Simulation summary

According to GGA-PBE, the cubic ZrN (001) surface (20.4 Å thick) (remark: doubtful: it includes the strain energy of another functional's geometry) has a specific surface energy of 1.31 J/m².
According to GGA-PBEsol, a sheet of ZrPtS2Se2 has a computed width of the largest electronic gap close to E_F of 0.604 eV and a computed energy separation between the highest filled and lowest empty states of 0.604 eV.
According to PET-OMat-S (machine-learned potential), cubic AgRh₃ [Pm3̄m] has an E_form of 0.28 eV atom⁻¹.
At the r²SCAN level, a neutral copper monovacancy in tetragonal Co₂Cu [I4/mmm] (27-atom simulation cell) shows a DOS near E_F (about ±0.4 eV) of 0.768 states/eV per atom, a spin polarization near the Fermi level of -63.78 %, a total magnetic moment per cell of 32.43 Bohr magnetons and a maximum site-projected spin moment of 1.932 Bohr magnetons.
At the GGA-PBE level, monoclinic YSc₂AlN₄ [P2/m] shows a bulk modulus of 187 GPa.
At the vdW-DF-cx level, the tetragonal ZrO₂ (100) surface [P4₂/nmc] (3.6 Å thick) shows a computed lowest direct band-gap energy E_dir of 3.640 eV. Measurements on ZrO2 (tetragonal, P42/nmc) find a smallest direct gap of 5.87 eV (film, nanostructure, 5 nm layers in Al2O3 nanolaminate, Al2O3 absorption subtracted, optical transmission and reflection).
At the LDA level, the trigonal PtTe₂ (101̄0) surface [P3̄m1] (3.5 Å thick) shows an E_vac − E_CBM of 4.49 eV.
At the revPBE level, the monoclinic Na₂CdSnSe₄ (010) surface [C2/m] (4.0 Å thick) shows a valence band maximum below the vacuum level of 5.55 eV.